First-principles data

Au4 In1 Sr1 Zn1, (100) slab, thickness ~7 Å, Cu replacing the outermost Au atoms
functional: GAM
electron work function: 3.8 eV

Nb1 Sn2 [I4/mmm, No. 139], (001)-oriented surface, 9.3 Å thin film
functional: hybrid DFT (HSE06)
electron work function: 3.9 eV

Cs2TaBr6 [Fm-3m], (110) surface, 7.5 Å film
functional: rev-vdW-DF2
electron work function: 3.9 eV

S4 Ti1 Zr1, point defect Nb(Zr) in a sheet, 1 out of 6
functional: DFT-PBEsol
remark: doubtful
electron work function: 5.6 eV